Computed values

When Pt on Si's site in zinc-blende SiGe (F-43m) (an ordered alloy, in its lowest form at each charge) is calculated with DD-r2SCAN (remark: the same atoms are lower as another defect; the spin is unsure; not checked against measurements), the V_rel (q = 0) is 0.9 Å3, the (dE_f/dε_∥)_min over orientations, (001) biaxial strain, tension positive, q = 0 is -81 meV/%, the largest (most positive or least negative) strain derivative of the formation energy among defect orientations, (001) biaxial tension, q = 0 is 144 meV/%, the lowest slope of formation energy vs. tensile strain among defect orientations, uniaxial stress along [110], charge 0 is -39 meV/% and the rate of change of the formation energy with uniaxial-stress tensile strain along [110], q = 0, highest value over orientations is 69 meV/%. We ran rev-vdW-DF2//r2SCAN+rVV10 on the reaction Hf(NEtMe)4 → Hf(NEtMe)3* + NEtMe* (Hf(NEtMe)4 = tetrakis(ethylmethylamido)hafnium) on amorphous Ta2O5 with 4.7 OH per nm² (1.27 nm² cell) (remark: r2SCAN+rVV10 missed its lab check on barriers; one patch of a glass that a learned potential made; other bonds change too; the slab has a lower form) and found that its ΔE‡ relative to the separated reactants is -1.19 eV. We ran ωB97M-V/SMD//B3LYP-D4 on the first intermediate in the aqueous cleavage of the Si-N bond of Si(NH2)3-N(SiH3)2 (a cluster model of silicon nitride) by H2PO4⁻ (3 further explicit waters, etchant at 1 mol/L, associative path; at this point: adduct) and found that its Wiberg bond index of the Si–N bond to the leaving group is 0.61, its q_IAO(central Si) is 1.71 e, its IAO partial charge of the leaving nitrogen atom is -1.33 e and its Si-O Wiberg bond order (new bond) is 0.61. When the gas-phase reaction PtCl2(CO)2 + HI → PtClI(CO)2 + HCl is calculated with ωB97M-V//ωB97X-D3(BJ), the quantum tunnelling correction factor at 100 °C from the Eckart model for the highest transition state is 1.4, the quantum tunnelling correction factor at 200 °C from the Eckart model for the highest transition state is 1.3, the quantum tunnelling correction factor at 300 °C from the Eckart model for the highest transition state is 1.2 and the quantum tunnelling correction factor at 400 °C from the Eckart model for the highest transition state is 1.1. When a slab model of the orthorhombic Pca21 ZrO2 (001) surface (free-standing, 3 cation layers) (polar c axis, bare surfaces, positive and negative faces defined by the polarization before relaxation) is calculated with one-shot HSE06 on r2SCAN+rVV10 orbitals and geometries (remark: not checked against measurements), the parent-crystal ΔE vs. bulk monoclinic (P21/c) is 62.4 meV per cation. We ran r2SCAN+rVV10//rev-vdW-DF2 on solid Ir(C7H5O2)(CO)2 (C7H5O2 has SMILES O=c1cccccc1[O-]) (hypothetical molecular crystal, P21/c, primitive cell containing 4 f.u., structure prototype: the Rh analog) (remark: the same calculation in rev-vdW-DF2 missed its lab check on differences between like compounds) and found that its static energy of sublimation ΔE_sub, phonons and molecular vibrations excluded is 127.2 kJ mol⁻¹ and its latent heat of sublimation at 298 K, estimated by subtracting 2RT from the static energy is 122.3 kJ mol⁻¹. When the second transition state in the aqueous cleavage of the Si-Cl bond of SiCl(OH)2-Cl by water (3 further explicit waters, in pure water, associative path; at this point: Si-Cl breaks and H transfer) is calculated with ωB97M-V/SMD//B3LYP-D4 (remark: a structure keeps a stray imaginary mode), the Wiberg bond index of the Si–Cl bond to the leaving group is 0.32, the q_IAO(central Si) is 1.69 e and the IAO partial charge of the leaving chlorine atom is -0.71 e. When an In atom (neighbours O at 2.06, 2.12 and 2.12 Å; nearest metal Zn at 3.10 Å; 1.82 Å from the defect) with the most spin in its sphere at an O vacancy (charge +1; the missing O was bonded to 1 In, 1 Ga and 1 Zn; nearest metals In at 1.8 Å, Zn at 2.0 Å, Ga at 2.8 Å, In at 3.6 Å and Zn at 4.0 Å) in amorphous InGaZnO4 of low density (4.75 g/cm³) is calculated with LAK on r2SCAN geometries (remark: not checked against measurements; a learned potential made the glass; the isotropic part lacks core polarization; this form is never the stable one in HSE06), the isotropic part of the ¹¹⁵In hyperfine tensor is 4119 MHz, the principal value of A(¹¹⁵In) with the smallest magnitude is 4007 MHz, the ¹¹⁵In HFCC (intermediate-magnitude principal component) is 4012 MHz and the ¹¹⁵In hyperfine coupling tensor principal component (largest in magnitude) is 4337 MHz.